Simulation summary

hybrid DFT (HSE06) run on K2NiF5 (P4/mmm) finished: calculated band gap E_g = 3.6 eV